First-principles data

Calculations on the gas-phase dissociative ionization e⁻ + SnH2(iPr) → SnH2⁺ (as loosely held pieces) + iPr + 2 e⁻ with PBE0-D3(BJ)//ωB97X-D3(BJ) (remark: not checked against measurements) yield a thermochemical threshold at 0 K of 9.14 eV. With CCSD(T)//ωB97X-D3(BJ), we obtain for the gas-phase dissociative electron attachment e⁻ + GaMe2(OH) → GaMe(OH) + CH3⁻ (remark: not checked against measurements) a thermochemical threshold at 0 K of 3.16 eV.